formula; symmetry; functional; bulk modulus K [GPa]
MnThN₃; Pm-3m, #221; r2SCAN; 235
Cs2TlIn2; I4/mmm; r2SCAN+rVV10; 20
MnMo₂O₇; C2/c, #15; r2SCAN; 22
Fe3OF7; P2/m; r2SCAN+U; 113
Zr2CrB2; P4/mbm; r2SCAN; 167
LaMnCo₈Si₄; I4/mcm, #140; r2SCAN; 185
Ag2SbXeF11; C2/c; r2SCAN+rVV10; 25
Mn₂MoIn; Fm-3m, #225; PBEsol; 146
ZrTiZn₄; F-43m, #216; r2SCAN; 116
CuHgO₂; C2/m, #12; r2SCAN+U+rVV10; 47
LaFe4Ga8; I4/mmm; r2SCAN; 98
Th₂COSe; P3m1, #156; r2SCAN; 112